First-principles data

Nb3C (Cmcm) was studied in r²SCAN+rVV10, where its density of states within about 0.2 eV of the Fermi level equals 0.447 states/eV per atom. trigonal Mo1 Nb2 Se3 Te3 (#156) was studied in vdW-DF-cx, where its density of states within about 0.2 eV of the Fermi level equals 0.625 states/eV per atom. Within HSE06, WInCl6 (F-43m) is found to have a density of states within about 0.2 eV of the Fermi level of 0.974 states/eV per atom. Within vdW-DF2, BaPbCoGe2 (I4mm) (on the lattice of BaPbRhGe2) is found to have a density of states within about 0.2 eV of the Fermi level of 0.822 states/eV per atom.